[optB88-vdW//rev-vdW-DF2] Ru(101̄5): CHCCHC* → 2 CHC* (remark: not checked against measurements): ΔE_rxn (species adsorbed separately) = -0.98 eV